First-principles data

## the gas-phase reaction Al(acac)I2 → Al(CH3)I2 + CH3C(O)CHCO, acac: acetylacetonate
rev-vdW-DF2//PBE0-D3(BJ) results
remark: not checked against measurements
reaction enthalpy at 298 K: 331.8 kJ/mol

## gas-phase oxidative addition of HCl to Ru(dmbd)(CO)$_{2}$ to give RuH(dmbd)Cl(CO)$_{2}$, dmbd: 2,3-dimethylbutadiene
r2SCAN-D4//ωB97X-D3(BJ) results
remark: the same calculation in ωB97M-V missed its lab check on transition metals' reaction enthalpies; a species has a lower, rearranged form; the path may end in a higher isomer of the product
reaction enthalpy at 298 K: -102.3 kJ/mol

## gas-phase reaction CH3C(CH2)OH → CH2C(CH2)OH + H
r2SCAN-D4//PBE0-D3(BJ) results
remark: not checked against measurements
reaction enthalpy at 298 K: 353.1 kJ/mol

## gas-phase conversion of BBr$_{3}$ to BBr$_{2}$Cl via protonolysis by HCl with release of HBr
PW6B95-D3(BJ)//ωB97X-D3(BJ) results
reaction enthalpy at 298 K: -11.1 kJ/mol

## gas-phase reaction Al(N(CH3)2)2(dmap) → Al(CH3NCH2CH(CH3)O)(N(CH3)2)2 + CH3, dmap: 1-dimethylamino-2-propoxide
r2SCAN-D4//PBE0-D3(BJ) results
remark: not checked against measurements
reaction enthalpy at 298 K: 252.9 kJ/mol

## gas-phase reaction Al(Me-amd)(CH3)2 → Al(Me-amd) + C2H6, Me-amd: N,N'-dimethylacetamidinate
PBE0-D3(BJ) results
remark: not checked against measurements
reaction enthalpy at 298 K: 183.8 kJ/mol
reaction entropy at 298 K and 1 bar: 144 J/(mol K)

## the gas-phase reaction As(NHMe)3 → AsH(NHMe)2 + HN=CH2
PBE0-D3(BJ) results
remark: not checked against measurements
reaction enthalpy at 298 K: 124.0 kJ/mol
reaction entropy at 298 K and 1 bar: 166 J/(mol K)

## homogeneous gas reaction in which SiH(CH$_{3}$)$_{3}$ and BH$_{3}$ swap ligands to yield SiH$_{2}$(CH$_{3}$)$_{2}$ and BH$_{2}$CH$_{3}$
CCSD(T)//ωB97X-D3(BJ) results
remark: not checked against measurements
reaction enthalpy at 298 K: -8.2 kJ/mol

## gas-phase reaction OCHNCO → NCHO + CO
r2SCAN+rVV10//PBE0-D3(BJ) results
remark: not checked against measurements
reaction enthalpy at 298 K: 379.9 kJ/mol

## gas-phase reaction Al(hfac)(CH3)2 → Al(hfac)(CH3) + CH3, hfac: hexafluoroacetylacetonate
ωB97M(2)//PBE0-D3(BJ) results
remark: not checked against measurements
reaction enthalpy at 298 K: 263.1 kJ/mol

## gas-phase reaction CH3CHCHN(CH3)CH3 → CH3N(CH3)CHCHCH2 + H
r2SCAN+rVV10//PBE0-D3(BJ) results
remark: not checked against measurements
reaction enthalpy at 298 K: 328.9 kJ/mol

## gas-phase reaction Zr(NMe2)4 → ZrH(NMe2)3 + MeN=CH2
ωB97M(2)//PBE0-D3(BJ) results
remark: not checked against measurements
reaction enthalpy at 298 K: 187.3 kJ/mol

## gas-phase reaction CH3CH2CH2N(CH3)CH3 → HN(CH3)2 + CH3CHCH2
r2SCAN+rVV10//PBE0-D3(BJ) results
remark: not checked against measurements
reaction enthalpy at 298 K: 80.7 kJ/mol

## gas-phase reaction Al(CH3)2F → Al(CH2)F + CH4
PBE0-D3(BJ) results
remark: not checked against measurements
reaction enthalpy at 298 K: 302.0 kJ/mol
reaction entropy at 298 K and 1 bar: 131 J/(mol K)

## gas-phase reaction ZnHBr → Zn + HBr
ωB97M-V//PBE0-D3(BJ) results
remark: not checked against measurements
reaction enthalpy at 298 K: 128.8 kJ/mol
Gibbs energy of reaction at 298 K and 1 bar: 98 kJ/mol
Gibbs energy of reaction at 500 K and 1 bar: 77 kJ/mol
Gibbs energy of reaction at 700 K and 1 bar: 56 kJ/mol

## gas-phase conversion of NbF$_{5}$ to Nb(NH$_{2}$NH)F$_{4}$ via protonolysis by N$_{2}$H$_{4}$ with release of HF
CCSD(T)//ωB97X-D3(BJ) results
remark: the same calculation in ωB97M-V missed its lab check on transition metals' reaction enthalpies
reaction enthalpy at 298 K: 9.0 kJ/mol

## the gas-phase oxidative addition Ru(CH2CHCH2)2 + H2 → RuH2(CH2CHCH2)2
PW6B95-D3(BJ)//ωB97X-D3(BJ) results
remark: the same calculation in ωB97M-V missed its lab check on transition metals' reaction enthalpies
reaction enthalpy at 298 K: -81.5 kJ/mol

## gas-phase reaction Hf(CH3O)(MeCp)2(CH3) + B(OH)(OSiH3)2 → Hf(OB(OSiH3)2)(CH3O)(MeCp)(CH3) + MeCpH, second reactant: a molecular model of boron's hydroxyl; surface modeled: silica; MeCpH: 1-methylcyclopentadiene
PW6B95-D3(BJ)//ωB97X-D3(BJ) results
remark: not checked against measurements
reaction enthalpy at 298 K: -9.3 kJ/mol

## the gas-phase reaction MoO2Br2 + Si(OH)2(OSiH3)2 → MoO2(OSi(OH)(OSiH3)2)Br + HBr, second reactant: a molecular model of a geminal silanol; surface modeled: silica
PW6B95-D3(BJ)//ωB97X-D3(BJ) results
remark: not checked against measurements
reaction enthalpy at 298 K: -0.4 kJ/mol

## gas-phase reaction HfCpCl3 + Si(OH)(NH2)3 → Hf(OSi(NH2)3)CpCl2 + HCl, second reactant: a molecular model of a silanol on nitride; surface modeled: silicon nitride
PW6B95-D3(BJ)//ωB97X-D3(BJ) results
remark: not checked against measurements
reaction enthalpy at 298 K: -5.8 kJ/mol

## homogeneous gas reaction in which MoO$_{2}$Br$_{2}$ and SiH(CH$_{3}$)$_{3}$ swap ligands to yield MoH(O)$_{2}$Br and SiBr(CH$_{3}$)$_{3}$
ωB97M-V//ωB97X-D3(BJ) results
remark: not checked against measurements
reaction enthalpy at 298 K: 13.4 kJ/mol
Gibbs energy of reaction at 100 °C and 1 bar: 9.9 kJ/mol
Gibbs energy of reaction at 200 °C and 1 bar: 8.6 kJ/mol
Gibbs energy of reaction at 300 °C and 1 bar: 7.3 kJ/mol
Gibbs energy of reaction at 400 °C and 1 bar: 6.0 kJ/mol

## gas-phase reaction HfCl3(OiPr) → HfHCl3 + Me2CO
ωB97M(2)//PBE0-D3(BJ) results
remark: not checked against measurements
reaction enthalpy at 298 K: 260.5 kJ/mol

## the gas-phase addition MoO2F2 + CH3OH → Mo(OHCH2O)(OH)F2
PBE0-D3(BJ)//ωB97X-D3(BJ) results
remark: not checked against measurements
reaction enthalpy at 298 K: 45.0 kJ/mol

## gas-phase reaction V(NMe2)4 + NH3 → V(NH2)(NMe2)3 + HNMe2
ωB97M-V//PBE0-D3(BJ) results
remark: not checked against measurements
reaction enthalpy at 298 K: 16.4 kJ/mol
Gibbs energy of reaction at 298 K and 1 bar: 5 kJ/mol
Gibbs energy of reaction at 500 K and 1 bar: -3 kJ/mol
Gibbs energy of reaction at 700 K and 1 bar: -13 kJ/mol

## gas-phase reaction ZrF3 → ZrF2 + F
r2SCAN+rVV10//PBE0-D3(BJ) results
remark: not checked against measurements; a ground state's spin is unsure
reaction enthalpy at 298 K: 672.6 kJ/mol

## gas-phase reaction PbH4 → PbH2 + H2
CCSD(T)//PBE0-D3(BJ) results
remark: not checked against measurements
reaction enthalpy at 298 K: -22.1 kJ/mol

## gas-phase reaction HfCpCl3 + SiCl(OSiH3)3 → HfCl4 + Si(OSiH3)3(cyclo[CHCHCHCHCH]), second reactant: a molecular model of a chloride; surface modeled: silica
r2SCAN-D4//ωB97X-D3(BJ) results
remark: not checked against measurements
reaction enthalpy at 298 K: 78.2 kJ/mol

## homogeneous gas reaction in which SiCl(CH$_{3}$)$_{3}$ and AlH$_{3}$ swap ligands to yield SiH(CH$_{3}$)$_{3}$ and AlH$_{2}$Cl
CCSD(T)//ωB97X-D3(BJ) results
remark: not checked against measurements
reaction enthalpy at 298 K: -51.5 kJ/mol

## homogeneous gas reaction in which Si(CH$_{3}$)$_{4}$ and Zn(C$_{2}$H$_{5}$)$_{2}$ swap ligands to yield Si(CH$_{2}$CH$_{3}$)(CH$_{3}$)$_{3}$ and Zn(C$_{2}$H$_{5}$)(CH$_{3}$)
ωB97M-V//ωB97X-D3(BJ) results
remark: not checked against measurements
reaction enthalpy at 298 K: -9.8 kJ/mol
Gibbs energy of reaction at 100 °C and 1 bar: -18.3 kJ/mol
Gibbs energy of reaction at 200 °C and 1 bar: -20.4 kJ/mol
Gibbs energy of reaction at 300 °C and 1 bar: -22.4 kJ/mol
Gibbs energy of reaction at 400 °C and 1 bar: -24.4 kJ/mol

## gas-phase reaction Li(OEt) → Li(OH) + C2H4
CCSD(T)//PBE0-D3(BJ) results
remark: not checked against measurements
reaction enthalpy at 298 K: 52.1 kJ/mol

## gas-phase reaction Al(CH3CH(CH3)O)Cl2 → Al(CH3CHO)Cl2 + CH3
ωB97M-V//PBE0-D3(BJ) results
remark: not checked against measurements
reaction enthalpy at 298 K: 366.5 kJ/mol

## gas-phase reaction Al(CH3)ClI → AlCl + CH3I
ωB97M-V//PBE0-D3(BJ) results
remark: not checked against measurements
reaction enthalpy at 298 K: 250.6 kJ/mol